Calculated properties

PBEsol ΔSCF on r²SCAN+rVV10 geometries gives a Br atom (bonded to Hf; one of 4 alike) of intact adsorbed HfBr4 on amorphous SiO2 bearing 4.1 silicon-bound CH3 groups per square nanometer (adsorbed at a surface density of 0.69 × 10¹⁴ per cm²) (remark: its lab check passed, but had no case like this; one small patch, and a learned potential made the glass) a core-level Br 3d5/2 binding energy (from the vacuum level of the adsorbate-free surface, calibrated to one measured line) of 73.44 eV.